When gaseous CuCl(CO) is calculated with PBE0-D3(BJ), the Cu-Cl bond length (central atom to ligand) is 2.055 angstrom, the Cu-C bond length (central atom to ligand) is 1.782 angstrom, the IAO atomic charge at the Cu center is 0.68 e and the central-atom Cu charge from Bader charge analysis is 0.63 e.
When a silicon-for-hafnium substitution in HfZrO4 (HZO) in #7 (atomically ordered alloy, global-minimum geometry for each charge state q) is calculated with HSE06 (remark: the supercell may bias an open shell's anisotropy; not checked against measurements), the formation energy change ΔE_form at the VBM for defect charge +1 and a -1.5% hydrostatic change in cell volume is 121 meV, the formation energy change ΔE_form at the VBM for defect charge +1 and a +1.5% hydrostatic change in cell volume is -131 meV, the change in defect formation energy at -2% biaxial strain in the (001) plane for charge state +1, with the Fermi level at the VBM is 160 meV, the change in defect formation energy at +2% biaxial strain in the (001) plane for charge state +1, with the Fermi level at the VBM is -257 meV, the change in defect formation energy at -1% strain under uniaxial stress along [100], charge state +1, Fermi level at the VBM is 56 meV and the change in defect formation energy at +1% strain under uniaxial stress along [100], charge state +1, Fermi level at the VBM is -65 meV.
When the gas-phase reaction WF6 + Si(NH2)3 → WF5 + SiF(NH2)3 (second reactant: a molecular model of a K centre, which is a threefold Si with an unpaired electron; surface modeled: silicon nitride) is calculated with PW6B95-D3(BJ)//ωB97X-D3(BJ) (remark: not checked against measurements; the pair has a much lower bound form, so the molecule may stay on the site instead; strong spin-orbit coupling is left out), the ΔHr(T = 298 K) is -183.7 kJ mol⁻¹.
When Ge (Fd-3m) with As on 3.12% of the Ge sites (1.4×10²¹ cm⁻³) (periodic array of neutral dopants, at the undoped r2SCAN lattice, no spin-orbit coupling, conduction band edge taken at L) is calculated with TASK on r²SCAN geometries (remark: not checked against measurements), the ΔE of the lowest split CBM level (doped minus undoped) is -0.436 eV, the fraction of conduction-band-edge spectral weight in the lowest of the split levels is 23 %, the energy shift on doping of the second-lowest component of the split conduction band minimum is -0.074 eV and the spectral weight (split conduction band edge, 2nd-lowest level) is 74 %.
When YRhGa in #62 (r2SCAN-relaxed structure, b < a < c) is calculated with r²SCAN + spin-orbit coupling + Boltzmann transport with a constant mean free path (remark: the same calculation in r2SCAN missed its lab check; so anisotropic that a polycrystal's value can lie far from the mean), the ordinary low-field Hall coefficient RH for B ∥ a at 295 K (negative for electrons) is 5.10 ×10⁻¹⁰ m³/C, the initial slope dρ_H/dB of the ordinary Hall resistivity for B ∥ b at 295 K (negative if electron-like) is -9.75 ×10⁻¹⁰ m³/C, the weak-field ordinary Hall constant at 295 K for a c-axis field (positive if hole-like) is 3.23 ×10⁻¹⁰ m³/C and the orientationally averaged weak-field ordinary Hall coefficient at 295 K is -0.475 ×10⁻¹⁰ m³/C.
We ran vdW-DF2 on BCl3 on the 0.25 ML hcp-O (2×2) precovered Ru(0001) surface (0.99 intact molecules per nm²) (remark: not checked against measurements; at best metastable, as a reacted form is lower in r2SCAN+rVV10) and found that its adsorption energy (negative if bound) is -0.08 eV.
When CH3CH2CH(ads) → CH3CH2C(ads) + H(ads) on the Rh(111) surface is calculated with harmonic transition-state theory on rev-vdW-DF2 (remark: this method missed its lab check on barriers), the log10(k1/s⁻¹), forward step, T = 200 °C is 13.0, the log10(k1/s⁻¹), forward step, T = 300 °C is 13.1, the log10(k1/s⁻¹), forward step, T = 400 °C is 13.1 and the log10(k_rev/s⁻¹) at 300 °C, per site at unit coverages is 6.0.
When the etch step *Al + *F → AlF(g) (the Al is an adatom, and takes F from the terrace) on NiAl(110) bearing 1.1 F per nm² on the terrace (A = 0.92 nm² per surface cell) is calculated with RPBE//r²SCAN+rVV10 (remark: not checked against measurements), the desorption energy of the volatile product is 1.87 eV.
We ran HISS + transition-state theory with r²SCAN prefactors on H_i defect in amorphous In-Ga-Zn oxide, cation ratio In:Ga:Zn = 4:2:3 (independent structural model 6 with 168 atoms) (remark: a learned potential made the glass; the activation energy is too high, to judge by measurements; the highest saddle's energy is only estimated) and found that its Arrhenius Ea of defect diffusivity D, charge +1, 100–400 °C is 1.12 eV and its log10 of the Arrhenius prefactor of the diffusivity in cm²/s for charge +1 between 100 and 400 °C is -1.3.
When an O atom (bonded to 1 Ga and 3 Zn; 3.92 Å from the defect) at interstitial H (charge -1; as H on metal; nearest metals Zn at 1.7 Å, Zn at 1.7 Å, Zn at 2.9 Å, Ga at 3.0 Å and Zn at 3.3 Å) in In-Ga-Zn oxide (amorphous, 1:3:6 metal atomic ratio) is calculated with r²SCAN (remark: such values missed their lab check; a learned potential made the glass; usually not the lowest form at this charge; includes a lasting rearrangement of the glass), the ¹⁷O quadrupolar coupling constant C_Q is 3.12 MHz and the quadrupole asymmetry parameter η is 0.67.
We ran RPBE-D3//r²SCAN+rVV10 on CoCp(CO)2 adsorbed on α-quartz SiO2(0001) with 9.7 geminal silanols per nm² (coverage 0.70 per nm², intact) (remark: the same calculation in r2SCAN+rVV10 missed its lab check) and found that its adsorption energy (negative if bound) is -0.45 eV.
When the dissociative attachment process e + Al2Cl6 → AlCl3 + AlCl3⁻ in the gas phase is calculated with r²SCAN-D4//ωB97X-D3(BJ) (remark: not checked against measurements), the 0 K thermochemical threshold energy is -0.12 eV.
When gaseous Zr(OH)3⁻ (singlet, anion of: trihydroxozirconium) is calculated with ωB97X-D3(BJ), the shortest distance from the central zirconium atom to a ligand oxygen atom is 1.989 angstrom, the maximum centre-to-ligand Zr–O distance is 1.996 angstrom, the smallest ∠(O–Zr–O) is 117 deg and the θ_max(O–Zr–O) is 120 deg.
We ran LDA on r²SCAN+rVV10 geometries on a free-standing cubic (P-43m) HfO2(111) slab with 5 cation layers (HF coverage of 1 per 44 Å² on each side) (remark: not checked against measurements; the film left that phase as it relaxed, and what it became depends on the search) and found that its slab energy in excess of the bulk crystal and free HF at 0 K, divided by the total area of both surfaces is 0.465 J/m2 and its E_rel w.r.t. monoclinic P21/c bulk and HF(g) at 0 K is 256.7 meV per cation.
We ran vdW-DF2 on the ClF3 + bare TiN(111) (Ti-terminated) system (coverage 1.08 per nm², reacted: split into Cl (on Ti) and 3 × F (on Ti), 3 Cl-F bonds opened) (remark: the same calculation in r2SCAN+rVV10 missed its lab check) and found that its energy change on reactive adsorption of the gas-phase molecule (negative if exothermic) is -18.51 eV.
We ran rev-vdW-DF2//r²SCAN+rVV10 on Mo(CO)6 adsorbed on a full inhibitor layer of pyrrole (bound by pyrrole → C4H4N* + ½ H2; 4.6 per nm²), less one molecule per cell, on clean (110) facet of Mo (slab cell with a surface area of 1.54 nm²) (remark: not checked against measurements) and found that its molecular E_ads, negative for exothermic adsorption is -0.35 eV.